DFT results

Within DD-PBE0 on HSE06 geometries, an In dopant on a Si site (In$_{Si}$) in 4H-SiC (4H polytype, charge 0, spin 1/2, on the hexagonal site of Si, about C1 symmetry, nucleus: C with 3 Si at 1.84 to 1.86 Å and 1 In at 2.13 Å, 3.47 Å from the atom with the most spin) is found to have an isotropic HFCC for ¹³C of 12.2 MHz, an axial component b of the carbon-13 hyperfine tensor (A∥ = a + 2b) of 16.8 MHz and a Voronoi spin population of the atom of 0.165 electrons.